First-principles data

Formula; Symmetry; Case; Functional; Remark; Result
amorphous HfSiO4; -; reaction Si-O + H2O → Si-OH + H-O of one molecule with one Si-O bond, mean over 3 typical bonds; r²SCAN on r²SCAN+rVV10 geometries; "the same calculation in r2SCAN+rVV10 missed its lab check on reaction energies; a learned potential made the glass; the search is unsure in glasses with a metal; at some sites the attacked bond doesn't fully break"; energy of the product minus that of the free molecule plus the empty glass 0.37 eV
(110) surface of molybdenum with a 2×1 superstructure of oxygen in threefold hollows at half-monolayer coverage; -; "surface Mo atom (bonded to 2 O and 10 Mo, and to O of the adsorbate; 1.1 Å below the adsorbate-free surface's top heavy atom) beside intact adsorbed acetic acid, 0.89 nm⁻² coverage"; PBEsol ΔSCF on r²SCAN+rVV10 geometries; -; "Mo 3d5/2 XPS peak position on a Fermi-referenced binding-energy scale calibrated with one measured line 228.36 eV; ΔBE(Mo 3d5/2) vs. the substrate peak 0.47 eV"
SiO2 (amorphous, surface OH: 4.1 nm⁻²); -; "band of the bend of OH bonded to Si (mixed with the Si-O stretch of OH bonded to Si; motion of the slab's own bonds; the 2nd highest in wavenumber of 3 such; one mode per cell) at the reacting site before the step O-H* + SiMe3Cl → O-SiMe3* + HCl, simulation cell of 1.5 nm²"; rev-vdW-DF2; "such values missed their lab check in r2SCAN+rVV10; one small patch, and a learned potential made the glass"; harmonic normal-mode frequency 945 1/cm
single Ni atom adsorbed on Al(111); -; -; r²SCAN+rVV10; -; adatom–surface-atom exchange energy -1.169 eV
Pca2₁ Hf0.5Zr0.5O2 with 12.5% Ga on cation sites, compensated by vacancies on 3.12% of O sites; -; one Hf14Zr14Ga4O62 quasi-random supercell as a single-domain (001) film, equibiaxial strain of +2%, Voigt axes set with 1 on the long axis and 3 on the polarization vector counted from the fluorite structure; r²SCAN+rVV10; the polar phase is strongly distorted; "clamped-ion term e33^(0) 0.38 C/m2; internal-strain contribution to the piezoelectric constant e33 -2.25 C/m2; elastic constant C33 without internal-strain relaxation 412 GPa"
gas-phase electron-impact dissociative ionization e + InFCl → InF⁺ + Cl + 2e; -; -; B2GP-PLYP-D3(BJ)//ωB97X-D3(BJ); not checked against measurements; thermochemical onset at 0 K 11.69 eV
gas-phase reaction MoI3 → MoI2 + I; -; -; a collision-limit estimate on CCSD(T)//PBE0-D3(BJ) with Lindemann falloff; not checked against measurements; log10 of the upper-bound first-order rate constant (s⁻¹) at 300 °C under 100 Pa of N2 -9.9
amorphous HfF4; -; reaction Hf(CH3)* + F* + Al(CH3)3(g) → Hf(CH3)2* + AlF(CH3)2(g) at a top Hf atom (originally bonded to 6 F), 1.39 nm² cell; ωB97M-V//r²SCAN+rVV10; "not checked against measurements; one site of one small amorphous model"; reaction energy ΔE for taking up the ligand 0.29 eV
NH2/NH-terminated β-Si3N4(0001) (6.0 NH2/nm², 6.0 NH/nm²); -; "etch step (*N)2(*NH)ZrF + HF(g) + H2O(g) → (*N)2ZrF2···*NH2 + H2O(g) (HF adding across the Zr-N back bond (to *NH), with H2O as the proton's relay; Zr in place of the reacting Si atom; the site also has a dative bond to *NH), in-plane cell area of 1.50 nm²"; r²SCAN+rVV10; -; "highest occupied level of the slab relative to the vacuum level before reaction -4.55 eV; energy of the lowest unoccupied state of the initial slab, referenced to vacuum -0.72 eV; E_HOMO − E_vac of the slab (after the step, any gaseous product desorbed) -4.74 eV; slab LUMO energy vs. vacuum after reaction, with any gas-phase product removed -0.93 eV"
gas-phase dissociative electron attachment e⁻ + SnMe3(NSi2H6) → SnMe3 + NSi2H6⁻; -; -; B2GP-PLYP-D3(BJ)//ωB97X-D3(BJ); not checked against measurements; thermochemical onset at 0 K 0.95 eV
α-PbO2-type TiO2 with 1 Be for Ti and 2 Ta for Ti in 8 formula units; -; lowest arrangement found, stress-free, space group P1; r²SCAN+rVV10; "not checked against measurements; the α-PbO2-type cell is partly reconstructed; the α-PbO2-type cell's phonons weren't tested"; "mean Ti–X distance (X = bonded atom) 1.933 Å; ECN of Ti 5.3; mean Be–X distance (X = bonded atom) 1.652 Å; ECN of Be 3.7; mean Ta–X distance (X = bonded atom) 1.969 Å; ECN of Ta 5.7"
gaseous MoH2F⁺; -; quintet, rearranged, cation of: fluorodihydridomolybdenum; ωB97X-D3(BJ); -; "harmonic vibrational frequency of mode 1 of 6 (ascending order) 254 1/cm; harmonic vibrational frequency of mode 2 of 6 (ascending order) 260 1/cm; harmonic vibrational frequency of mode 3 of 6 (ascending order) 698 1/cm; harmonic vibrational frequency of mode 4 of 6 (ascending order) 736 1/cm; harmonic vibrational frequency of mode 5 of 6 (ascending order) 1059 1/cm; harmonic vibrational frequency of mode 6 of 6 (ascending order) 4004 1/cm"
single Sn adatom on Ru(0001), with a quarter layer of O in hcp hollows (2×2); -; unreacted with the surface; RPBE; the same calculation in r2SCAN+rVV10 missed its lab check; Eb = E_slab + E_atom − E_slab+atom 3.46 eV
monoclinic hafnium oxide; -; hafnium-site tin complexed with interstitial oxygen, defect charge 0, O site with CN = 3, host d(O–Hf) = 2.04–2.14 Å; DFT (r2SCAN); such values missed their lab check; "O 1s initial-state CLS (binding-energy scale, perfect-crystal reference) of one atom at a distance of 2.9 Å from the defect centre -0.13 eV; O 1s initial-state CLS (binding-energy scale, perfect-crystal reference) of one atom at a distance of 3.3 Å from the defect centre 0.30 eV; initial-state O 1s core-level shift (CLS) in binding energy vs. pristine bulk, mean over 3 atoms 3.4 Å from the defect centre 0.00 eV; O 1s initial-state CLS (binding-energy scale, perfect-crystal reference) of one atom at a distance of 3.8 Å from the defect centre -0.15 eV"
near-interface V_O in a Hf0.5Zr0.5O2/SiO2/Si(001) heterostructure; -; 0.1 Å into the amorphous Hf0.5Zr0.5O2 from interface 3, the second interface of SiO2 with Hf0.5Zr0.5O2, at a site bonded to 1 Si + 1 Zr; HISS; "one site in one model; shallow levels aren't counted"; charge state stable for all Fermi levels in the Si band gap 0.00 e
[GaCl2(H2O)4]⁺(aq); -; geometry: octahedral, multiplicity: 1; B3LYP-D4/C-PCM with 12 explicit outer waters; -; "average gallium–chlorine bond length 2.340 Å; average Ga–Ow bond distance 2.029 Å; number of hydrogen bonds donated to outer-sphere water molecules 7; number of hydrogen bonds accepted from outer-sphere water molecules 1"
YCu2Si2; I4/mmm; (111) top surface, current in that plane and perpendicular to [1-10], single crystal with fully diffuse surfaces; r²SCAN + a Boltzmann size-effect model; "not checked against measurements; its bulk resistivity comes from a calculation that missed its lab check"; "line resistivity at 295 K (5 nm CD, aspect ratio 1) 36.6 micro-ohm cm; line resistivity at 295 K (10 nm CD, aspect ratio 1) 23.1 micro-ohm cm; line resistivity at 295 K (20 nm CD, aspect ratio 1) 16.3 micro-ohm cm"
amorphous SiBCN with 8 at.% H (Si28B24N54C8H10 model); -; reaction B-N + H2 → B-H + H-N of one molecule with one B-N bond, for the bond with the lowest-lying transition state identified; PBE0-D3(BJ) on r²SCAN+rVV10 geometries; "barely checked against measurements; the glass is a bond-switching model; this glass's gap and easiest reactions may be those of defects; probably about 0.2 eV too low, to judge by coupled cluster on molecules"; ETS − E(lowest state of the molecule beside the bond) 0.82 eV
wurtzite GaN co-doped with Zn (4.17% of cation sites) and Nb (2.08% of cation sites); -; zero external stress, random alloy modelled by one Ga45Zn2NbN48 SQS, no domain walls; r²SCAN+rVV10; this method missed its lab check; "piezoelectric strain constant d33 2.9 pm/V; piezoelectric strain constant d31 -1.5 pm/V; piezoelectric strain constant d15 -3.2 pm/V; thin-film piezoelectric coefficient d33,f along c, substrate-clamped 2.14 pm/V"
Ge(OH)3-SiH3 cluster model of SiGe at the third transition state of germanium–silicon bond scission by OH⁻ in water; -; "3 further explicit waters, etchant at 1 mol/L, associative path; at this point: H transfer"; ωB97M-V/SMD//B3LYP-D4; -; "central Ge atomic charge (IAO) 1.74 e; IAO charge q(Si) of the leaving atom -0.04 e"
a proton bound to O at the 180° domain wall on (11-20) in R3c LiNbO3; -; the Y wall, charge +1, defect at (0.25, 0.625, 0.875) of the non-polar parent's rhombohedral cell, one defect per 82 Å² of wall; r²SCAN+rVV10; "not checked against measurements; the defect changes its form as the wall passes; uncorrected for its images' field, which can attract the wall"; "E_bind (defect–wall, positive when attractive) 0.060 eV; abs(E_domain 1 − E_domain 2) of the defect 0.017 eV"
amorphous gallium zinc oxide with an atomic Ga:Zn ratio of 1:1; -; "Ga atom (neighbours O at 1.79, 1.83 and 1.86 Å; nearest metal Zn at 2.78 Å; 1.91 Å from the defect) with the most spin in its sphere at an O vacancy (charge +1; the missing O was bonded to 1 Ga and 2 Zn; nearest metals Zn at 1.7 Å, Ga at 1.9 Å, Zn at 2.1 Å, Ga at 3.1 Å and Ga at 3.4 Å)"; LAK on r²SCAN geometries; "not checked against measurements; a learned potential made the glass; the isotropic part lacks core polarization; this form is never the stable one in HSE06"; "isotropic hyperfine parameter for ⁶⁹Ga 1081 MHz; smallest-magnitude principal component of the ⁶⁹Ga HFC tensor 1013 MHz; ⁶⁹Ga HFC tensor principal value of intermediate magnitude 1013 MHz; ⁶⁹Ga HFC tensor principal value of greatest magnitude 1218 MHz"
isolated neutral Br–Au atom pair; -; lowest state found, impact parameter b = 0, vs. Ecm; scalar-relativistic LDA; not checked against measurements; "classical turning point at 1 eV 1.799 Å; classical turning point at 3 eV 1.735 Å; classical turning point at 10 eV 1.600 Å; classical turning point at 30 eV 1.412 Å; classical turning point at 100 eV 1.166 Å; classical turning point at 300 eV 0.939 Å"
gas-phase reaction Sn(NMe2)3(OH) → Sn(NMe2)3 + OH; -; -; a collision-limit estimate on ωB97M(2)//PBE0-D3(BJ); not checked against measurements; "upper-bound log10 k(p→∞) at 200 °C, with k in s⁻¹ -23.3; upper-bound log10 k(p→∞) at 300 °C, with k in s⁻¹ -16.2; upper-bound log10 k(p→∞) at 400 °C, with k in s⁻¹ -11.2"
non-crystalline In–Ga–Zn oxide with [In]:[Ga]:[Zn] = 2:1:3; -; "Zn atom (bonded to 4 O; 3.52 Å from the defect) at an O vacancy (charge +2; the missing O was bonded to 1 In, 1 Ga and 2 Zn; nearest metals Zn at 2.1 Å, Zn at 2.2 Å, In at 2.4 Å, Ga at 2.5 Å and In at 3.0 Å)"; DFT (r2SCAN); "not checked against measurements; a learned potential made the glass; without the cell's charged background, about 0.2 eV higher per unit of positive charge; with the core hole its sign may differ"; "initial-state chemical shift of the Zn 1s binding energy from its mean in the defect-free film 0.15 eV; initial-state Zn 1s core-level shift (CLS) from the same atom's binding energy in the pristine structure 0.17 eV"
Cu; Fm-3m; Cl on Cu's site; r²SCAN + defect scattering theory; -; Δρ0/c in the dilute limit 8.80 μΩ cm per at.%
chlorine-passivated Ge(100)-2×1 surface with one chlorine atom on each dimer atom; -; etch step (*Ge)2(*GeCl)GeCl + H2O(g) + H2O(g) → (*Ge)2(*GeCl)Ge(OH) + HCl(g) + H2O(g) (H2O replacing Cl, with a second H2O as the proton's relay), in-plane cell area of 1.28 nm²; RPBE//r²SCAN+rVV10; "r2SCAN+rVV10 missed its lab check on barriers; a higher saddle may lie on the way; a lower path may exist; the saddle may be that of another motion"; "ΔE‡ relative to the adsorbed reactants 0.59 eV; E(TS) − E(separated reactants) 0.79 eV; reverse barrier height (from an intermediate state) 0.13 eV; maximum energy increase from any state to any later state along the reaction path, counting desorption 0.79 eV"
CH3N(CH)CH2CH2N(CH3)CH3 on Al/Ni-terminated NiAl(110); -; -; rev-vdW-DF2; -; "d_min(C–Ni), adsorbate C to surface Ni 2.01 Å; d_min(C–Al), adsorbate C to surface Al 2.01 Å; d_min(N–Al), adsorbate N to surface Al 2.04 Å; d_max(C-N) within the adsorbate 1.51 Å; internal C-C bond length of the adsorbate 1.53 Å"
substitutional N at the O site in a-InGaZnO with In:Ga:Zn = 10:1:1; -; original O-site coordination: 1 Ga + 2 In at 1.87, 2.19 and 2.31 Å, respectively; DFT (r2SCAN); "a learned potential made the glass; not checked against measurements, and a related check on crystals missed; a single hole may be bound too weakly; one site in one model; in a larger cell the conduction band may take its electrons"; "(-1/0) acceptor level below the conduction band -0.16 eV; (-1/0) acceptor level above the valence band 1.19 eV"
the 180° domain wall on (11-20) in wurtzite Al0.917La0.083N; -; the armchair inversion boundary, one random arrangement of 240 sites; r²SCAN on r²SCAN+rVV10 geometries; not checked against measurements; "DW energy 219 mJ/m²; mean barrier for sideways motion of the flat domain wall by one step 275 mJ/m²"
amorphous Al2O3 with 7.2 F per nm²; -; reaction Al* + F* + C2H6(g) → Al(C2H5)* + HF(g) at a top Al atom (originally bonded to 2 O and 2 F), 1.11 nm² cell; rev-vdW-DF2//r²SCAN+rVV10; "not checked against measurements; one patch of a glass that a learned potential made; the surface is metastable, as it has a lower form"; reaction energy ΔE for taking up the ligand 1.84 eV
gaseous Mo(C2H4)(CO)2; -; name: dicarbonyl(ethylene)molybdenum; PBE0-D3(BJ)//ωB97X-D3(BJ); "not checked against measurements; a ground state's spin is unsure"; adiabatic IE 7.22 eV